Computed values

Task: estimate the r²SCAN result for Ru2Co3Si10 [R-3m] (at a pressure of 5 GPa).
Answer: N(E) within ~0.4 eV of EF 0.313 states/eV per atom

Task: estimate the rVV10 result for TiRe3S4Se4 [P3m1].
Answer: N(E) within ~0.4 eV of EF 0.840 states/eV per atom

Q: What does LDA give for CoPd2Sb8 [P-1]?
A: The N(E) within ~0.4 eV of EF is 0.432 states/eV per atom.

Task: estimate the GGA-PBEsol result for CoAuCuBi3 [P-3m1].
Answer: N(E) within ~0.4 eV of EF 0.654 states/eV per atom

Task: estimate the r²SCAN+rVV10 result for MnPt3Se8 [C2/m].
Answer: N(E) within ~0.4 eV of EF 0.219 states/eV per atom, spin polarization P close to the Fermi level 37.11 % and maximum atom-resolved spin moment 3.541 μB

Q: What does BEEF-vdW give for Nb8Co4SnSb3 [Cm] (-3.6% biaxial strain in the (100) plane)?
A: The N(E) within ~0.4 eV of EF is 0.917 states/eV per atom.

Q: What does HSE06+D3(BJ) give for HfTiZr2Se2Te6 [P1]?
A: The N(E) within ~0.4 eV of EF is 0.170 states/eV per atom.

Q: What does r²SCAN give for MnNi2As [P4/mmm] ((001) plane strained biaxially by -2.4%)?
A: The N(E) within ~0.4 eV of EF is 0.539 states/eV per atom, the spin polarization P close to the Fermi level is -8.73 %, the maximum atom-resolved spin moment is 3.573 μB, the energy relative to the unstrained structure is 8.138 meV/atom and the mean biaxial stress (tension positive) is -4.958 GPa.

Task: estimate the r²SCAN+rVV10 result for NbSnPt2S8 [C2/m].
Answer: N(E) within ~0.4 eV of EF 0.196 states/eV per atom

Q: What does rev-vdW-DF2 give for ZrW2MoSe3S5 [Pm] (uniaxial [100] strain of -0.5%)?
A: The N(E) within ~0.4 eV of EF is 0.316 states/eV per atom, the energy relative to the unstrained structure is 0.284 meV/atom and the σ (uniaxial, tension positive) is -0.841 GPa.

Task: estimate the HSE06 result for NpAlGa [P63/mmc].
Answer: N(E) within ~0.4 eV of EF 0.494 states/eV per atom, spin polarization P close to the Fermi level 18.05 % and maximum atom-resolved spin moment 3.765 μB

Q: What does r²SCAN give for Zr2RhCo [R-3m]?
A: The N(E) within ~0.4 eV of EF is 0.674 states/eV per atom and the maximum atom-resolved spin moment is 1.587 μB.

Task: estimate the GGA-PBEsol result for ScPd2Ni [P4/mmm] (alternating spin-up and spin-down (110) planes).
Answer: N(E) within ~0.4 eV of EF 0.934 states/eV per atom, maximum atom-resolved spin moment 0.000 μB and ΔE relative to the ferromagnetic (FM) start -4.27 meV per Ni atom

Q: What does TASK give for anticotunnite Mg2Ge ((001) plane strained biaxially by +1.6%)?
A: The N(E) within ~0.4 eV of EF is 0.067 states/eV per atom.

Q: What does r²SCAN give for Co9ZnGa2 [P4/mmm] (with the lattice vectors of Cu9ZnGa2)?
A: The N(E) within ~0.4 eV of EF is 1.096 states/eV per atom, the spin polarization P close to the Fermi level is -67.33 % and the maximum atom-resolved spin moment is 1.875 μB.

Task: estimate the HSE06 result for Ti8Fe6IrPt [I4/mmm] ((110) plane strained biaxially by -1%).
Answer: N(E) within ~0.4 eV of EF 0.380 states/eV per atom, energy relative to the unstrained structure 3.698 meV/atom and mean biaxial stress (tension positive) -4.331 GPa